{"formula": "vitreous Hf2Si2O5N2", "case": "reaction Hf-O + NH3 → Hf-NH2 + H-O of one molecule with one Hf-O bond, at one 1.96 Å bond picked for a low product, with the attacked Hf bonded to 6 O, and the leaving O to 2 Hf at an angle of 147° to the bond", "xc": "r2SCAN+rVV10", "remark": "a learned potential made the glass; other bonds change too; the attacked bond doesn't fully break", "zero-point correction to ETS, with the free gas and the empty glass as reference [eV]": -0.01, "zero-point energy correction to the reaction energy (relative to the free gas and the empty glass) [eV]": 0.07}
{"formula": "amorphous TiSi2O6", "case": "reaction Si-O + NH3 → Si-NH2 + H-O of one molecule with one Si-O bond, at one 1.61 Å bond picked for a low product, with the attacked Si bonded to 4 O, and the leaving O to 1 Si and 1 Ti at an angle of 159° to the bond", "xc": "r2SCAN+rVV10", "remark": "a learned potential made the glass; other bonds change too; the highest of 3 saddles; rough, as the saddle's unstable mode wasn't resolved; includes a lasting rearrangement of the glass", "zero-point correction to ETS, with the free gas and the empty glass as reference [eV]": 0.03}
{"formula": "H-free a-SiO_xC_y with 9 at.% C (cell composition Si42C10O64)", "case": "reaction Si-O + HBr → Si-Br + H-O of one molecule with one Si-O bond, at one 1.66 Å bond picked as typical, with the attacked Si bonded to 3 O and 1 C, and the leaving O to 2 Si at an angle of 129° to the bond", "xc": "r2SCAN+rVV10", "remark": "the glass is a bond-switching model; rough, as the saddle's unstable mode wasn't resolved; the attacked bond doesn't fully break", "zero-point correction to ETS, with the free gas and the empty glass as reference [eV]": 0.11}
{"formula": "vitreous La2O3", "case": "reaction La-O + NH3 → La-NH2 + H-O of one molecule with one La-O bond, at one 2.34 Å bond picked as typical, with the attacked La bonded to 7 O, and the leaving O to 4 La at angles of 96°, 102° and 102° to the bond", "xc": "r2SCAN+rVV10", "remark": "a learned potential made the glass; other bonds change too; the attacked bond doesn't fully break; a higher saddle may lie on the way", "zero-point correction to ETS, with the free gas and the empty glass as reference [eV]": -0.01}
{"formula": "Si52N56H16 supercell representing Si-rich amorphous SiN:H with 13 at% H", "case": "reaction Si-Si + NH3 → Si-NH2 + H-Si of one molecule with one Si-Si bond, at one 2.43 Å bond picked for a low transition state, with the attacked Si bonded to 3 N and 1 Si, and the leaving Si to 1 H, 2 N and 1 Si at angles of 106°, 110° and 117° to the bond", "xc": "r2SCAN+rVV10", "remark": "the glass is a bond-switching model; other bonds change too; the highest of 2 saddles; leaves out any barrier to the bond's final parting; a higher saddle may lie on the way", "zero-point correction to ETS, with the free gas and the empty glass as reference [eV]": -0.02}
{"formula": "amorphous Al3O3N", "case": "reaction Al-N + NH3 → Al-NH2 + H-N of one molecule with one Al-N bond, at one 1.91 Å bond picked as typical, with the attacked Al bonded to 1 O and 3 N, and the leaving N to 4 Al at angles of 87°, 113° and 114° to the bond", "xc": "r2SCAN+rVV10", "remark": "a learned potential made the glass; other bonds change too; the attacked bond doesn't fully break", "zero-point correction to ETS, with the free gas and the empty glass as reference [eV]": 0.04, "zero-point energy correction to the reaction energy (relative to the free gas and the empty glass) [eV]": 0.11}
{"formula": "Si(110):F with one F per top Si", "case": "etch step (*Si)SiF3 + Cl(g) → *Si• + SiClF3(g) (Cl• breaking the last Si-Si back bond; once the site has reacted with 2 F2), 1.25 nm² cell", "xc": "r2SCAN+rVV10", "remark": "without the halogen atom's spin-orbit coupling", "change in zero-point energy from the separated reactants to the transition state [eV]": -0.01, "zero-point energy correction to the pre-reaction adsorption energy [eV]": 0, "zero-point vibrational energy correction to the overall reaction energy, separated reactants to separated products [eV]": 0.00}
{"formula": "amorphous form of AlOF", "case": "ligand transfer F* + HCOOH → HCOO* + HF, which hands HCOO to a top Al atom (originally bonded to 4 F and 2 O), 1.39 nm² cell", "xc": "r2SCAN+rVV10", "remark": "one site of one small amorphous model; the starting site has a lower form", "change in zero-point energy from the separated reactants to the transition state [eV]": -0.04}